{"formula": "Hf4VS6Se4", "sg": "P3m1", "xc": "r2SCAN+D3(BJ)", "density [g/cm³]": 6.238, "mean distance to the nearest neighbour [Å]": 2.542, "lattice constant a [Å]": 3.627, "lattice constant c [Å]": 29.75, "mean distance from the V site to its 6 nearest neighbours [Å]": 2.494}
{"formula": "TaMoCo4", "sg": "F-43m", "xc": "optB88-vdW", "volume [Å³/atom]": 12.2}